DFT results

## Na₄Sc₃CrO₈ [R3̄m, no. 166]
r2SCAN+U results
m_e*: 2.10 m₀

## K3Sb4O10(BO3) [P-1]
r2SCAN results
m_e*: 0.44 m₀

## BaMnCl6 [C2/c]
r2SCAN+U+rVV10 results
m_e*: 1.60 m₀

## SmTbEr2N4 [P2/m]
r2SCAN results
m_e*: 0.18 m₀

## Y₂ZnNiO₆ [R3̄, no. 148]
r2SCAN+U results
m_e*: 2.00 m₀

## LiMnSnS₄ [Imma, no. 74]
r2SCAN results
m_e*: 0.61 m₀

## Ba₃CrTa₂O₉ [C2/m, no. 12]
r2SCAN+U results
m_e*: 1.60 m₀

## Ba₇TiN₆ [Pbcn, no. 60]
r2SCAN results
m_e*: 1.10 m₀

## Ga₂SeS₂ [Cc, no. 9]
r2SCAN results
m_e*: 0.27 m₀

## Cu₂U₃O₈(CO₃)₂(OH)₂·4H₂O [P1̄, no. 2]
r2SCAN+rVV10 results
m_e*: 27.00 m₀

## Na₄In₃GaS₈ [R3̄m, no. 166]
r2SCAN results
m_e*: 0.41 m₀

## CaScInCl₆ [P3̄1c, no. 163]
r2SCAN+rVV10 results
m_e*: 3.10 m₀

## NaSr₂IO₆ [P2₁/c, no. 14]
r2SCAN results
m_e*: 0.66 m₀

## NbP2Se6 [P1]
r2SCAN+rVV10 results
m_e*: 1.70 m₀

## Li₃V₂O₂(PO₄)₂ [P1̄, no. 2]
r2SCAN+U results
m_e*: 2.90 m₀

## C₁₈H₃₀N₈NiO₁₀ [P1̄, no. 2]
r2SCAN+rVV10 results
m_e*: 4.20 m₀

## TlHgBrF2 [P21/m]
r2SCAN+rVV10 results
m_e*: 0.58 m₀

## Hf₂N₂Te [Immm, no. 71]
r2SCAN results
m_e*: 0.46 m₀

## Mg₂FeO₃ [P1̄, no. 2]
r2SCAN+U results
m_e*: 1.80 m₀

## Rb3KCl4 [Pm-3m]
r2SCAN+rVV10 results
m_e*: 0.44 m₀

## NaCuI2Br6 [P-1]
r2SCAN+rVV10 results
m_e*: 1.80 m₀

## HgIn2SnI4 [C2/m]
r2SCAN+rVV10 results
m_e*: 0.31 m₀

## AgPtInO4 [Imma]
r2SCAN results
m_e*: 0.48 m₀

## NaLi2NpS4 [I-4m2]
r2SCAN results
m_e*: 3.70 m₀

## CdCN₃H₆I₃ [Cc, no. 9]
r2SCAN+rVV10 results
m_e*: 0.42 m₀

## FrAlS₂ [C2/c, no. 15]
r2SCAN+rVV10 results
m_e*: 0.30 m₀

## C₄H₇ClN₂Na₂O₄S [Imma, no. 74]
r2SCAN+rVV10 results
m_e*: 2.30 m₀

## SrMnSnBr6 [P-31c]
r2SCAN+U+rVV10 results
m_e*: 0.71 m₀

## Rb₂SnTe₅ [I4/mcm, no. 140]
r2SCAN+rVV10 results
m_e*: 0.45 m₀

## Ba₃AsP [P2₁/c, no. 14]
r2SCAN+rVV10 results
m_e*: 1.30 m₀

## KTbSnCl₆ [P3̄1c, no. 163]
r2SCAN+rVV10 results
m_e*: 3.30 m₀

## C₁₈H₃₄B₂FeN₂ [P1̄, no. 2]
r2SCAN+rVV10 results
m_e*: 4.00 m₀